Simulation summary

formula; space group; theory; result
GePt6Y2; P-3m1; r2SCAN; "interband imaginary permittivity ε″ at 0.5 eV 74; interband imaginary permittivity ε″ at 0.75 eV 67; interband imaginary permittivity ε″ at 1 eV 30; interband imaginary permittivity ε″ at 1.25 eV 24; interband imaginary permittivity ε″ at 1.5 eV 25; interband imaginary permittivity ε″ at 2 eV 22"
Ca2Ga2In3; C2/m; r2SCAN; "interband imaginary permittivity ε″ at 0.5 eV 44; interband imaginary permittivity ε″ at 0.75 eV 46; interband imaginary permittivity ε″ at 1 eV 41; interband imaginary permittivity ε″ at 1.25 eV 39; interband imaginary permittivity ε″ at 1.5 eV 33; interband imaginary permittivity ε″ at 2 eV 25"
TiNb6V; Cmmm; r2SCAN; "interband imaginary permittivity ε″ at 0.5 eV 145; interband imaginary permittivity ε″ at 0.75 eV 70; interband imaginary permittivity ε″ at 1 eV 42; interband imaginary permittivity ε″ at 1.25 eV 27; interband imaginary permittivity ε″ at 1.5 eV 21; interband imaginary permittivity ε″ at 2 eV 18"
AgLaPt; Pmma; r2SCAN; "interband imaginary permittivity ε″ at 0.5 eV 46; interband imaginary permittivity ε″ at 0.75 eV 33; interband imaginary permittivity ε″ at 1 eV 24; interband imaginary permittivity ε″ at 1.25 eV 20; interband imaginary permittivity ε″ at 1.5 eV 16; interband imaginary permittivity ε″ at 2 eV 12"
Au2Ga2Y; I4/mmm; r2SCAN; "interband imaginary permittivity ε″ at 3 eV 13; interband imaginary permittivity ε″ at 5 eV 6.0"
LaMgPd6; P4/mmm; r2SCAN; "interband imaginary permittivity ε″ at 3 eV 16; interband imaginary permittivity ε″ at 5 eV 7.5"
In3Sn3Y2; Pmmm; r2SCAN; "interband imaginary permittivity ε″ at 3 eV 12; interband imaginary permittivity ε″ at 5 eV 6.5"
Sr2Cu4AgGe3; P-4m2; r2SCAN; "interband imaginary permittivity ε″ at 0.5 eV 80; interband imaginary permittivity ε″ at 0.75 eV 38; interband imaginary permittivity ε″ at 1 eV 25; interband imaginary permittivity ε″ at 1.25 eV 23; interband imaginary permittivity ε″ at 1.5 eV 18; interband imaginary permittivity ε″ at 2 eV 12"
TaZn; Cmme; r2SCAN; "interband imaginary permittivity ε″ at 3 eV 19; interband imaginary permittivity ε″ at 5 eV 14"
AgAu2MgZn; P21/m; r2SCAN; "interband imaginary permittivity ε″ at 3 eV 6.2; interband imaginary permittivity ε″ at 5 eV 3.7"
Ti2Pd9Te; P4/mmm; r2SCAN; "interband imaginary permittivity ε″ at 3 eV 22; interband imaginary permittivity ε″ at 5 eV 6.5"
Cu3Ge4PdY2; P-4m2; r2SCAN; "interband imaginary permittivity ε″ at 3 eV 13; interband imaginary permittivity ε″ at 5 eV 8.6"
Ba4Pd3Ge; Pmm2; r2SCAN; "interband imaginary permittivity ε″ at 3 eV 11; interband imaginary permittivity ε″ at 5 eV 4.4"
Ca2Ga3MgZn4; P-4m2; r2SCAN; "interband imaginary permittivity ε″ at 0.5 eV 70; interband imaginary permittivity ε″ at 0.75 eV 29; interband imaginary permittivity ε″ at 1 eV 20; interband imaginary permittivity ε″ at 1.25 eV 13; interband imaginary permittivity ε″ at 1.5 eV 14; interband imaginary permittivity ε″ at 2 eV 14"
Ge2Pd; Cmce; r2SCAN; "interband imaginary permittivity ε″ at 3 eV 18; interband imaginary permittivity ε″ at 5 eV 8.7"
HfPt6Sc5; Immm; r2SCAN; "interband imaginary permittivity ε″ at 0.5 eV 21; interband imaginary permittivity ε″ at 0.75 eV 9.1; interband imaginary permittivity ε″ at 1 eV 8.3; interband imaginary permittivity ε″ at 1.25 eV 8.7; interband imaginary permittivity ε″ at 1.5 eV 7.8; interband imaginary permittivity ε″ at 2 eV 6.7"
Au2Yb; I4/mmm; r2SCAN; "interband imaginary permittivity ε″ at 3 eV 7.3; interband imaginary permittivity ε″ at 5 eV 7.5"
HfZn6Zr2; P6/mmm; r2SCAN; "interband imaginary permittivity ε″ at 3 eV 10; interband imaginary permittivity ε″ at 5 eV 13"
AuBaGa2Sn; I4mm; r2SCAN; "interband imaginary permittivity ε″ at 0.5 eV 46; interband imaginary permittivity ε″ at 0.75 eV 34; interband imaginary permittivity ε″ at 1 eV 29; interband imaginary permittivity ε″ at 1.25 eV 17; interband imaginary permittivity ε″ at 1.5 eV 18; interband imaginary permittivity ε″ at 2 eV 20"
Hf2Ir5Sn; Pbam; r2SCAN; "interband imaginary permittivity ε″ at 3 eV 25; interband imaginary permittivity ε″ at 5 eV 12"
As4Cu4Sr3; P-3m1; r2SCAN; "interband imaginary permittivity ε″ at 3 eV 9.5; interband imaginary permittivity ε″ at 5 eV 7.0"
Al3CuGe2Ti3; P-62m; r2SCAN; "interband imaginary permittivity ε″ at 0.5 eV 77; interband imaginary permittivity ε″ at 0.75 eV 49; interband imaginary permittivity ε″ at 1 eV 32; interband imaginary permittivity ε″ at 1.25 eV 27; interband imaginary permittivity ε″ at 1.5 eV 25; interband imaginary permittivity ε″ at 2 eV 19"
Y2SnN; P63/mmc; r2SCAN; "interband imaginary permittivity ε″ at 0.5 eV 36; interband imaginary permittivity ε″ at 0.75 eV 31; interband imaginary permittivity ε″ at 1 eV 27; interband imaginary permittivity ε″ at 1.25 eV 22; interband imaginary permittivity ε″ at 1.5 eV 18; interband imaginary permittivity ε″ at 2 eV 12"
YTiAl4; F-43m; r2SCAN; "interband imaginary permittivity ε″ at 0.5 eV 56; interband imaginary permittivity ε″ at 0.75 eV 37; interband imaginary permittivity ε″ at 1 eV 30; interband imaginary permittivity ε″ at 1.25 eV 32; interband imaginary permittivity ε″ at 1.5 eV 30; interband imaginary permittivity ε″ at 2 eV 30"
Ge2Pt2Sm; P4/nmm; r2SCAN; "interband imaginary permittivity ε″ at 0.5 eV 52; interband imaginary permittivity ε″ at 0.75 eV 41; interband imaginary permittivity ε″ at 1 eV 32; interband imaginary permittivity ε″ at 1.25 eV 23; interband imaginary permittivity ε″ at 1.5 eV 19; interband imaginary permittivity ε″ at 2 eV 12"
BaMg2InGa; I4mm; r2SCAN; "interband imaginary permittivity ε″ at 0.5 eV 27; interband imaginary permittivity ε″ at 0.75 eV 17; interband imaginary permittivity ε″ at 1 eV 16; interband imaginary permittivity ε″ at 1.25 eV 17; interband imaginary permittivity ε″ at 1.5 eV 18; interband imaginary permittivity ε″ at 2 eV 19"
A15 Nb3Sn; -; r2SCAN; "interband imaginary permittivity ε″ at 0.5 eV 75; interband imaginary permittivity ε″ at 0.75 eV 47; interband imaginary permittivity ε″ at 1 eV 33; interband imaginary permittivity ε″ at 1.25 eV 36; interband imaginary permittivity ε″ at 1.5 eV 35; interband imaginary permittivity ε″ at 2 eV 26"
AuLaPdSr; Amm2; r2SCAN; "interband imaginary permittivity ε″ at 3 eV 8.5; interband imaginary permittivity ε″ at 5 eV 5.6"
As2IrSr; R-3m; r2SCAN; "interband imaginary permittivity ε″ at 0.5 eV 30; interband imaginary permittivity ε″ at 0.75 eV 30; interband imaginary permittivity ε″ at 1 eV 13; interband imaginary permittivity ε″ at 1.25 eV 5.9; interband imaginary permittivity ε″ at 1.5 eV 5.3; interband imaginary permittivity ε″ at 2 eV 11"
Al4Ga3La2Pd; P-4m2; r2SCAN; "interband imaginary permittivity ε″ at 0.5 eV 49; interband imaginary permittivity ε″ at 0.75 eV 49; interband imaginary permittivity ε″ at 1 eV 46; interband imaginary permittivity ε″ at 1.25 eV 40; interband imaginary permittivity ε″ at 1.5 eV 32; interband imaginary permittivity ε″ at 2 eV 27"
In2Pd3Sr; P6/mmm; r2SCAN; "interband imaginary permittivity ε″ at 0.5 eV 36; interband imaginary permittivity ε″ at 0.75 eV 27; interband imaginary permittivity ε″ at 1 eV 28; interband imaginary permittivity ε″ at 1.25 eV 31; interband imaginary permittivity ε″ at 1.5 eV 22; interband imaginary permittivity ε″ at 2 eV 12"
In2LaPtRh; P4/nmm; r2SCAN; "interband imaginary permittivity ε″ at 0.5 eV 68; interband imaginary permittivity ε″ at 0.75 eV 53; interband imaginary permittivity ε″ at 1 eV 37; interband imaginary permittivity ε″ at 1.25 eV 25; interband imaginary permittivity ε″ at 1.5 eV 20; interband imaginary permittivity ε″ at 2 eV 15"